First-principles data

Pca21 ZrO2(100) on I-42d SiO2(110) | r2SCAN+rVV10 | shortest film–substrate distance: 1.63 Å | interface dipole barrier: -1.11 eV
cubic CdTe (110) with a cubic PbS (110) overlayer, fit 2 | r2SCAN+rVV10 with HSE06 band edges | VBO (film − the substrate): 0.507 eV | CBO (film − the substrate): -0.341 eV